{"formula": "F_O in amorphous In-Ga-Zn-O (In:Ga:Zn = 2:1:2)", "xc": "DD-PBE0", "remark": "a learned potential made the glass; not checked against measurements; some sites trap no further electrons; some of its traps are shallow in r2SCAN, and may ionise in a larger cell", "site-to-site variation (standard deviation) of the +1/-1 defect level [eV]": 0.30}
{"formula": "reaction MoO2Br2* + Si* → MoO2Br* + SiBr* on Si-terminated tetragonal MoSi2(112) precovered with 12.1 O per nm²", "case": "surface cell area 1.24 nm²", "xc": "rev-vdW-DF2", "remark": "the layer has a lower arrangement that the search missed; the barrier may be too high, as the path starts above the reactants' lowest state; the saddle has no imaginary mode on a rigid slab; the surface itself rearranges; the layer rearranges into a higher form than its reference, and a lower one may exist; may include a further rebuilding of the surface", "Mo-Br bond length in the transition state (breaking bond) [Å]": 2.75, "forming Br-Si bond distance at the TS [Å]": 3.48, "net Bader charge of the adsorbate at the transition state [e]": -2.24, "zero-point energy contribution to the forward activation barrier [eV]": 0.01}
{"formula": "*CHNC(CH₃)NC → *CNC(CH₃)NC + *H over Ni(111)", "xc": "RPBE//rev-vdW-DF2", "forward activation barrier from the adsorbed reactant [eV]": 0.03}
{"formula": "krypton–rhenium neutral-atom pair in isolation", "case": "lowest state found, E(AB) − E(A) − E(B)", "xc": "scalar-relativistic MP2", "remark": "not checked against measurements; lacks spin-orbit coupling, which matters here", "interatomic potential energy U(r) at r = 1.8 Å [eV]": 9.075, "interatomic potential energy U(r) at r = 2 Å [eV]": 4.567, "interatomic potential energy U(r) at r = 2.2 Å [eV]": 2.426, "interatomic potential energy U(r) at r = 2.4 Å [eV]": 1.397, "interatomic potential energy U(r) at r = 2.6 Å [eV]": 0.829, "interatomic potential energy U(r) at r = 2.8 Å [eV]": 0.482}
{"formula": "In1 P1", "sg": "F4̄3m, No. 216", "case": "ordered alloy with gallium at a site fraction x = 1/8 on the indium sublattice, F4̄3m In₇GaP₈ cell, zero net charge, (111)[112̄] shear deformation with all other strains free to relax", "xc": "r2SCAN", "remark": "not checked against measurements; earlier instabilities weren't tested", "theoretical shear strength at the first true-stress peak [GPa]": 4.96, "engineering shear strain γ at the ideal shear strength [%]": 38.5, "relative change in theoretical shear strength compared with the undoped material [%]": 4.3}
{"formula": "3C-SiC", "sg": "F-43m", "case": "Ba on Si's site, charge +2, 4 unpaired electrons, no free-carrier scattering, 1e20 defects/cm³, 300 K, relaxation-time approximation", "xc": "r2SCAN + T-matrix and Boltzmann transport", "remark": "this method missed its lab check on dopants that give free carriers; the defect's scattering is probably a little low; leaves out scattering by the defect's spin or reorientation; may not be converged in the phonon mesh", "phonon frequency at 50% thermal conductivity accumulation [THz]": 5.2, "phonon mean-free-path threshold below which 50% of heat conduction occurs [nm]": 150}
{"formula": "NH₂/β-Si₃N₄(0001) with 6.0 OH and 6.0 NH per nm²", "case": "non-dissociative adsorption, θ = 0.67 nm⁻²", "xc": "RPBE-D3//r2SCAN+rVV10", "remark": "not checked against measurements; the surface is metastable, as it has a lower form", "electronic adsorption energy ΔE_ads, exothermic negative [eV]": -0.51}
{"formula": "the gas-phase dissociation VMe2 → VMe + CH3", "xc": "PBE0-D3(BJ)//ωB97X-D3(BJ)", "remark": "not checked against measurements", "BDE at 0 K [eV]": 2.35}
{"formula": "F-capped α-cristobalite SiO₂ (101) facet (4.9 F per nm² before adsorption) loaded with 3.7 adsorbed HF per nm²", "case": "removal of one surface atom as H2O(g), 1.63 nm² surface cell", "xc": "r2SCAN+rVV10", "remark": "not checked against measurements; a rebuilt layer, which a real surface needn't reach; an upper bound", "E_removal (easiest site found, any ligands from the surface) [eV]": 0.29}
{"formula": "amorphous InGaZnO4", "case": "In atom (bonded to 6 O; 2.80 Å from the defect) at interstitial H (charge +1; as a hydroxyl; nearest metals Zn at 2.3 Å, Zn at 2.3 Å, Zn at 2.6 Å, Zn at 2.6 Å and In at 2.8 Å)", "xc": "r2SCAN", "remark": "such values missed their lab check, which had only other elements; a learned potential made the glass", "QCC C_Q for In-115 [MHz]": -143, "asymmetry η_Q of the quadrupole coupling tensor": 0.70}
{"formula": "hydrogen-terminated GaN(0001̄) surface", "case": "reaction Ga(CH3)3(g) + H* → Ga(CH3)2* + CH4(g) (exchange with a surface group; the molecule's C atom bonds to the surface group's H atom, and the rest of the molecule stays on the surface) at a surface N atom, H coverage of 3/4 monolayer, surface supercell of 1.05 nm²", "xc": "rev-vdW-DF2//r2SCAN+rVV10", "remark": "not checked against measurements", "ΔE‡ (from the adsorbed state) [eV]": 1.34, "apparent barrier referenced to separated reactants [eV]": -0.18, "reverse barrier from the adsorbed products [eV]": 0.87}
{"formula": "free-standing HfO₂ slab (parent phase: polar orthorhombic Pca21, orientation: (100), cation layers: 4)", "case": "polar axis: c, adsorbates: none", "xc": "HSE06 on r2SCAN+rVV10 geometries", "remark": "not checked against measurements; the k-mesh can miss a band edge", "ionization energy averaged over both surfaces [eV]": 8.38, "E_ea averaged over the two sides [eV]": 2.90, "calculated band gap (counting any surface states) [eV]": 5.48}
{"formula": "Ta₂O₅ in the amorphous state", "case": "reaction Ta-O + HF → Ta-F + H-O of one molecule with one Ta-O bond, one site picked for a low-lying product, d(Ta–O) = 1.89 Å, ∠Ta–O–Ta = 151°, attacked Ta bound to 6 O, leaving O to 2 Ta", "xc": "PBE0-D3(BJ) on r2SCAN+rVV10 geometries", "remark": "a learned potential made the glass", "calculated electronic gap of the cell at k = 0 before the gas molecule enters [eV]": 5.48}
{"formula": "SiH₄ adsorbate on a NiSi(111) slab with Ni/Si termination and 1.3 preadsorbed C5H5 per nm²", "case": "surface cell area 1.54 nm²", "xc": "rev-vdW-DF2", "remark": "this method missed its lab check on clean surfaces; an adsorbed state may be short-lived; the clean surface's cell may differ in width", "change in adsorption energy relative to the clean surface (positive = weaker binding) [eV]": 0.01}
{"formula": "gas-phase reaction Zn(OEt)2 + H2O → Zn(OH)(OEt) + EtOH", "xc": "CCSD(T)//PBE0-D3(BJ)", "remark": "not checked against measurements; the saddle lies below the separated products; the reactants first form a complex; the barrier from the reactants' complex may be much higher", "Δ‡H (one step, 298 K, from separated reactants) [kJ/mol]": -28.6}
{"formula": "the aqueous equilibrium [In(NH2OH)(H2O)5]³⁺ ⇌ [In(NH2OH)(OH)(H2O)4]²⁺ + H⁺", "case": "ligand, in any protonation state: hydroxylamine", "xc": "ωB97M-V/C-PCM//B3LYP-D4 with no outer waters and a literature proton hydration energy", "remark": "the same calculation in ωB97M-V/SMD missed its lab check", "pK_a at 25 °C": -8.5}